Computed values

Sc₂Mn₂CSi₂ (space group I4/mmm)
functional: r²SCAN+rVV10
density of states N(E) averaged over approximately EF ± 0.2 eV: 0.651 states/eV per atom
spin polarisation of the electronic states near the Fermi level: -23.33 %
maximum site-projected spin moment: 3.107 μB

(101̄0)-oriented TiNbFe₄ surface (space group P3̄m1), film thickness 12.1 Å
functional: r²SCAN
remark: doubtful
density of states N(E) averaged over approximately EF ± 0.2 eV: 0.884 states/eV per atom
spin polarisation of the electronic states near the Fermi level: -7.66 %
maximum site-projected spin moment: 2.745 μB

(100)-oriented MnFe₅Ni₆ surface (space group C2/m), film thickness 18.2 Å
functional: GAM
magnetic moment per atom: 1.8 μB/atom

Co₂Ni₃ (space group C2/m)
functional: optB86b-vdW
density of states N(E) averaged over approximately EF ± 0.4 eV: 1.230 states/eV per atom
spin polarisation of the electronic states near the Fermi level: -66.68 %
maximum site-projected spin moment: 1.670 μB

V10Mo (space group C2/m), (001) surface, 5.6 Å film
functional: HSE06
density of states N(E) averaged over approximately EF ± 0.2 eV: 0.607 states/eV per atom

FePdNi₂B₂ (space group Fmm2)
functional: PBEsol
calculated band gap: 0.0 eV

ZrMoSe₄ (space group Cm), two-dimensional structure, 2 monolayers
functional: HSE03
remark: doubtful
conduction band minimum below the vacuum level: 5.6 eV

In6P5As (space group C2)
functional: HISS
calculated band gap: 1.6 eV

Mo₃S₅Te (space group Cm)
functional: HSE06+D3
V/N: 19 Å³/atom

Zr₂TaSnSe₈ (space group Pm), two-dimensional structure, 2 monolayers
functional: MGGAC
calculated band gap: 0.0 eV

Hf₄Co₇Ge₃Si₃ (space group R3m), neutral cobalt vacancy defect (v_Co) (6-fold site), pure-element reservoirs, 34-atom supercell
functional: HSE06
remark: doubtful: it includes the strain energy of another functional's geometry
E_form: 2.3 eV

(110)-oriented TiNi₄ surface (space group I4/m), film thickness 7.9 Å
functional: WC
remark: doubtful: it includes the strain energy of another functional's geometry
E_surf: 2.9 J m-2